First-principles data

Crystal, Space group, Functional, Density of states within about 0.2 eV of the Fermi level [states/eV per atom]
WYMgBaO6, Cm, DFT-LDA, 0.533